Calculated properties

CHNH(a) → CH(a) + NH(a), TiN(100), N/Ti termination by optB88-vdW//rev-vdW-DF2 (remark: the same calculation in rev-vdW-DF2 missed its lab check) → energy barrier for the surface reaction from the adsorbed initial state 1.75 eV
In-Ga-Zn oxide (amorphous, 3:1:1 metal atomic ratio), In atom (with a share of the trapped electrons; neighbours O at 2.13, 2.13 and 2.49 Å; nearest metal In at 2.95 Å; 2.92 Å from the defect) at interstitial H (charge -1; as a hydroxyl; nearest metals In at 2.7 Å, In at 2.7 Å, In at 2.9 Å, In at 3.0 Å and Ga at 3.0 Å) by r²SCAN (remark: a learned potential made the glass; metals trap two of the electrons, and in HSE06 such forms are almost never as stable as charge +1) → increase in s-electron count within the atomic sphere relative to the same atom without the defect 0.31
β-Ga2O3(-201) capped with amorphous Al2O3, O vacancy (charge +2; 5.4 Å into the amorphous Al2O3 from the interface; nearest its centre are Al at 2.5 Å, O at 2.6 Å and O at 2.6 Å) in a stack by PBEsol on HSE06 geometries (remark: atoms' shifts narrowly missed their lab check; one small model of the interface; the glass has partly ordered; includes a wider rearrangement of the stack; atoms move off their sites) → initial-state shift in the 1s binding energy of one oxygen atom caused by the defect centered 3.3 Å away 0.08 eV, initial-state Al 2p core-electron binding energy shift (ΔCEBE) induced by the defect on one atom lying 3.5 Å from its centre, the 3rd of 3 classes at that radius from highest to lowest value 0.26 eV, change in Al 2p binding energy on introducing the defect (initial-state model, single-atom value, 2nd highest among 3 kinds of site 3.5 Å from the defect centre) 0.38 eV, defect-induced ΔEB(Al 2p) (initial state, one atom 3.5 Å from the defect center, highest of 3 distinct values there) 0.52 eV, initial-state shift in the 1s binding energy of one oxygen atom caused by the defect centered 3.5 Å away 0.43 eV
single gas-phase pair of neutral Sn and Ta atoms, lowest-energy spin-unrestricted solution found by scalar-relativistic MP2 (remark: less sure, as one determinant describes the pair poorly; unlike r2SCAN's) → excess of α over β electrons at an interatomic distance of 1.6 Å 1
the Al adatom on Al-terminated CsCl-type RuAl(100), ideal cut, lowest-energy termination by PBEsol (remark: not checked against measurements; uses lower magnetic states in which it wasn't relaxed) → E_f^eff at 300 °C (relative to stoichiometric bulk) 2.03 eV
amorphous InGaZnO4 of low density (4.75 g/cm³), Zn atom (bonded to 4 O; 2.89 Å from the defect) at interstitial H (charge -1; as a hydroxyl; nearest metals Ga at 2.5 Å, Zn at 2.5 Å, Ga at 2.9 Å, Zn at 2.9 Å and Zn at 3.2 Å) by r²SCAN (remark: not checked against measurements; a learned potential made the glass; metals trap two of the electrons, and in HSE06 such forms are almost never as stable as charge +1; includes a lasting rearrangement of the glass; without the cell's charged background, about 0.2 eV higher per unit of positive charge; with the core hole its sign may differ) → Zn 1s BE shift (initial state only) vs. mean Zn BE of the defect-free film -0.58 eV, initial-state contribution to the Zn 1s binding energy shift, referenced to the same atom with no defect present -0.08 eV
N on O's site in amorphous Ga2O3, at an O site originally bonded to Ga at 1.86 Å, Ga at 1.86 Å, Ga at 1.91 Å by HSE06 (remark: a learned potential made the glass; not checked against measurements, and a related check on crystals missed; a single hole may be bound too weakly; one site in one model) → (0/−) charge transition level below the CBM 1.83 eV, (0/−) charge transition level above the VBM 1.85 eV
COH adsorbed on IrAl(110) exposing both Al and Ir atoms by rev-vdW-DF2 (remark: this method missed its lab check) → reaction energy to form it from the gases CH4, H2O and H2 1.43 eV
gaseous GeH3(iBu), name: isobutylgermane by binary-encounter-Bethe (BEB) theory on Hartree-Fock orbitals with an ωB97M-V threshold (remark: not checked against measurements) → σ_max (total electron-impact ionization) 15.1 Å², electron energy at the peak of the ionisation cross section 70 eV
SiF2I adsorbed on Si-terminated tetragonal WSi2(112) by rev-vdW-DF2 (remark: some starts fell apart, so it may be short-lived) → shortest bond from adsorbate Si to surface Si 2.34 angstrom, adsorbate F–Si bond length 1.60 angstrom, adsorbate Si–I bond length 2.47 angstrom
adsorbed layer of (CH3)3CN on Si-terminated NbSi2(10-12), surface cell area 1.53 nm² by rev-vdW-DF2 (remark: the surface itself rearranges; may be far too high, as forms that rebuild the surface were set aside) → work function at an adsorbate density of 4.6 nm⁻² 3.60 eV, average Bader charge per adsorbate at a coverage of 4.6 nm⁻² -1.32 e
wurtzite AlN with 33.3% Sb on the cation sublattice, fully relaxed, single Al32Sb16N48 SQS by r2SCAN+rVV10 → ECN of Al 4.0, mean bond length at Al sites 1.919 angstrom, ECN of Sb 3.1, mean bond length at Sb sites 2.120 angstrom, ECN of N 3.5, mean bond length at N sites 1.949 angstrom